Simulation summary

Q: What does rev-vdW-DF2 give for Hf3TiSe5Te3 in P3m1 (remark: doubtful: it includes the strain energy of another functional's geometry)?
A: The formation energy is -1.15 eV per atom.

Q: What does SevenNet-0 (machine-learned potential) give for MgRuO4 in Pnc2 (+0.8% biaxial strain parallel to (001))?
A: The lowest ω_opt(Γ) (< 0 if imaginary) is 124.0 cm^-1.

Q: What does DFT-PBEsol give for BaHfV2O8 in P-3m1?
A: The compression modulus is 70 GPa.

Task: estimate the HISS+SOC result for Pb3Sn2S2Se3 in R3m (-0.5% biaxial strain parallel to (11-20)).
Answer: calculated Eg (direct) 0.543 eV, strain energy Es 0.245 meV/atom and average in-plane normal stress (+ tensile, − compressive) -0.304 GPa

Q: What does DFT (r2SCAN) give for SrAgSCl in P4/nmm (under uniaxial strain of +2.4% in the [001] direction)?
A: The mean atomic volume is 23.3 Å³/atom.

Task: estimate the DFT-PBEsol result for PdHgF6 in R-3.
Answer: mean atomic volume 14.1 Å³/atom

Task: estimate the hybrid DFT (HSE06) result for Be3CdTe4 in P-43m.
Answer: lowest ω_opt(Γ) (< 0 if imaginary) 67.13 cm^-1

Q: What does r²SCAN-L give for Ti4Fe in I4/m (external pressure of 12 GPa)?
A: The density of states N(E) averaged over approximately EF ± 0.2 eV is 1.193 states/eV per atom.

Q: What does GW (G₀W₀@HSE06) give for NaLi2P in Fm-3m?
A: The calculated Eg (direct) is 3.894 eV.

Q: What does PET-OMAD-S+D3(BJ) (machine-learned potential) give for YGa4N5 in I4/m?
A: The formation energy is -0.58 eV per atom.

Q: What does PET-OMat-S (machine-learned potential) give for Pt6AuAs in Fm-3m (on the lattice of Pt6AuSb)?
A: The lowest ω_opt(Γ) (< 0 if imaginary) is -109.2 cm^-1.

Q: What does DFT-PBEsol give for ordered Mg0.5Zn0.5Se in R-3m (+2% biaxial strain parallel to (0001))?
A: The lowest ω_opt(Γ) (< 0 if imaginary) is 36.23 cm^-1.